crystal, space group, case, functional, remark, result
TiCu5, F-43m, -, LDA, -, density of states within about 0.4 eV of the Fermi level 0.602 states/eV per atom
SrBiAs(001), "Cmcm, orthorhombic", 8.7 Å thin film, r2SCAN+D3(BJ)+SOC, doubtful: it includes the strain energy of another functional's geometry, surface energy 0.5 J/m²